- aqueous-phase HCl attack that cleaves the Sn–O bond of the Sn-silicate model cluster SnF3-OSi(OH)3, 3 further explicit waters, etchant at 1 mol/L, its parts already together, a path on which the metal first binds the new group: LC-ωPBE-D3(BJ)/SMD//B3LYP-D4 (remark: this method missed its lab check; the change with temperature is unreliable; the metal has fewer neighbors than in many solids, so may react far more easily than its film; the metal may hold too few waters; ωB97M-V's barriers on metals are below measured ones; forms with a further bridge, which can be much lower, were left out) log10 of the reaction rate per bond in 1/s from the Eyring equation at 80 °C with the preassociated etchant complex at 1 M 5.6
- neutral Cd–Te bond hydrolysis in Cd(OH)(H2O)2–TeH (CdTe cluster model) in water, 3 further explicit waters, in pure water, hydrolysis: PBE0-D3(BJ)/SMD//B3LYP-D4 (remark: this method missed its lab check; the change with temperature is unreliable; the metal has fewer neighbors than in many solids, so may react far more easily than its film; the metal may hold too few waters; ωB97M-V's barriers on metals are below measured ones) log10 of the Eyring rate constant per bond (s⁻¹) in pure water at 80 °C 3.0, log10 of the Eyring rate constant per bond (s⁻¹) in pure water at 160 °C 3.1
- cleavage of the Ti–O bond by H3PO4 in water for the Ti(OH)2F-OTi(OH)3 cluster model of TiO2, 3 further explicit waters, etchant at 1 mol/L, a path on which the metal first binds the new group: PBE0-D3(BJ)/SMD//B3LYP-D4 (remark: this method missed its lab check; the change with temperature is unreliable; the vibrations don't confirm a saddle; the metal has fewer neighbors than in many solids, so may react far more easily than its film; the metal may hold too few waters; ωB97M-V's barriers on metals are below measured ones; forms with a further bridge, which can be much lower, were left out) log10 k (Eyring, per bond, k in s⁻¹, 160 °C, 1 M etchant) 6.6
- the aqueous cleavage of the Ge-O bond of Ge(GeH3)3-OGeH3 (a cluster model of germanium's native oxide) by HCl, 3 further explicit waters, etchant at 1 mol/L, its parts already together, associative path: r2SCAN-D4/SMD//B3LYP-D4 (remark: this method missed its lab check; the change with temperature is unreliable; rough, as its top isn't a saddle) log10 of the reaction rate per bond in 1/s from the Eyring equation at 80 °C with the preassociated etchant complex at 1 M 5.6
- the aqueous cleavage of the Si-O bond of Si(OH)3-OSO2OH (a cluster model of SiO2 in sulfuric acid) by water (helped by NH3), 3 further explicit waters, etchant at 1 mol/L, associative path: ωB97M-V/C-PCM//B3LYP-D4 (remark: this method missed its lab check; the change with temperature is unreliable) log10 k (Eyring, per bond, k in s⁻¹, 80 °C, 1 M etchant) 5.9
- aqueous etch step in which the Si-O bond of the Zr-silicate cluster SiF3-OZr(OH)3 is acid-hydrolyzed with H3O⁺, 3 further explicit waters, etchant at 1 mol/L, associative path: LC-ωPBE-D3(BJ)/SMD//B3LYP-D4 (remark: this method missed its lab check; the change with temperature is unreliable; the metal has fewer neighbors than in many solids, so may react far more easily than its film; the metal may hold too few waters; forms with a further bridge, which can be much lower, were left out) log10 k (Eyring, per bond, k in s⁻¹, 80 °C, 1 M etchant) 4.8, log10 k (Eyring, per bond, k in s⁻¹, 160 °C, 1 M etchant) 5.8
- Si–H hydrolysis step for SiH2(SiH3)-H in water, facilitated by H3PO4 (silicon cluster model), 3 further explicit waters, etchant at 1 mol/L, direct path with no adduct: r2SCAN-D4/SMD//B3LYP-D4 (remark: this method missed its lab check; the change with temperature is unreliable) log10 k (Eyring, per bond, k in s⁻¹, 80 °C, 1 M etchant) -6.2, log10 k (Eyring, per bond, k in s⁻¹, 160 °C, 1 M etchant) -4.4
- splitting of the silicon model compound SiH(SiH3)2-SiH3 at the Si-Si bond by the HF2⁻ anion in water, 6 further explicit waters, etchant at 1 mol/L, associative path: LC-ωPBE-D3(BJ)/SMD//B3LYP-D4 (remark: this method missed its lab check; the change with temperature is unreliable; rough, as its top isn't a saddle) log10 k (Eyring, per bond, k in s⁻¹, 80 °C, 1 M etchant) -9.7
- Si-O bond-breaking step in wet etching of low-k SiCOH (modeled by the Si(OSiH3)(CH3)2-OSiH3 cluster) by aqueous H2PO4⁻, 3 further explicit waters, etchant at 1 mol/L, associative path: r2SCAN-D4/SMD//B3LYP-D4 (remark: this method missed its lab check; the change with temperature is unreliable) log10 k (Eyring, per bond, k in s⁻¹, 80 °C, 1 M etchant) -0.6, log10 k (Eyring, per bond, k in s⁻¹, 160 °C, 1 M etchant) 0.0
- SiH(GeH3)2-H + H2O2 + F⁻ in water, oxidation at the Si-H bond (cluster model of SiGe), 3 further explicit waters, etchant at 1 mol/L, its parts already together, multistep oxidation: PBE0-D3(BJ)/SMD//B3LYP-D4 (remark: this method missed its lab check; the change with temperature is unreliable) log10 of the reaction rate per bond in 1/s from the Eyring equation at 80 °C with the preassociated etchant complex at 1 M -5.3
- the aqueous cleavage of the Si-H bond of Si-H on the dimer of a nine-atom cage cut from Si(100) and capped with H (a cluster model of silicon) by OH⁻ with N(CH3)4⁺, 3 further explicit waters, etchant at 1 mol/L, its parts already together, associative path: LC-ωPBE-D3(BJ)/SMD//B3LYP-D4 (remark: this method missed its lab check; the change with temperature is unreliable) log10 of the reaction rate per bond in 1/s from the Eyring equation at 80 °C with the preassociated etchant complex at 1 M 0.8
- wet-etch step in which HF and H3O⁺ in water jointly break the Al-O bond of the Al2O3 cluster model AlCl2(H2O)-OAl(OH)2(H2O), 3 further explicit waters, etchant at 1 mol/L, its parts already together, a path on which the metal first binds the new group: LC-ωPBE-D3(BJ)/SMD//B3LYP-D4 (remark: this method missed its lab check; the change with temperature is unreliable; the metal has fewer neighbors than in many solids, so may react far more easily than its film; the metal may hold too few waters; ωB97M-V's barriers on metals are below measured ones; forms with a further bridge, which can be much lower, were left out) log10 of the reaction rate per bond in 1/s from the Eyring equation at 80 °C with the preassociated etchant complex at 1 M 6.1
- Si–P bond cleavage of the SiF3–PH2 cluster (P-doped Si model) by OH⁻ in water, 3 further explicit waters, etchant at 1 mol/L, associative path: ωB97M-V/C-PCM//B3LYP-D4 (remark: this method missed its lab check; the change with temperature is unreliable) log10 k (Eyring, per bond, k in s⁻¹, 80 °C, 1 M etchant) 5.1
- HF-mediated cleavage, with HCl, of the Si–N bond in the SiO_xN_y cluster Si(OSiH3)2(NH2)–NHSiH3 in aqueous solution, 3 further explicit waters, etchant at 1 mol/L, its parts already together, associative path: r2SCAN-D4/SMD//B3LYP-D4 (remark: this method missed its lab check; the change with temperature is unreliable; probably overstates the barrier, as another protonated group would leave first; another path, with a much lower barrier, may be taken instead; ωB97M-V's Si-N barriers are far below those from measured etch rates) log10 of the reaction rate per bond in 1/s from the Eyring equation at 80 °C with the preassociated etchant complex at 1 M 8.5
- the aqueous cleavage of the Si-O bond of Si(OH)2-O in the ring Si(OH)2O(SiH2O)2 (a cluster model of strained SiO2) by HF with HCl, 3 further explicit waters, etchant at 1 mol/L, its parts already together, associative path: ωB97M-V/C-PCM//B3LYP-D4 (remark: this method missed its lab check; the change with temperature is unreliable) log10 of the reaction rate per bond in 1/s from the Eyring equation at 80 °C with the preassociated etchant complex at 1 M 2.0
- the aqueous cleavage of the W-O bond of WO2(OH)-OWO2OH (a cluster model of WO3) by HO2⁻ (keeping its O-O bond), 3 further explicit waters, etchant at 1 mol/L, a path on which the metal first binds the new group: LC-ωPBE-D3(BJ)/SMD//B3LYP-D4 (remark: this method missed its lab check; the change with temperature is unreliable; the metal has fewer neighbors than in many solids, so may react far more easily than its film; the metal may hold too few waters; ωB97M-V's barriers on metals are below measured ones; forms with a further bridge, which can be much lower, were left out) log10 k (Eyring, per bond, k in s⁻¹, 80 °C, 1 M etchant) 5.8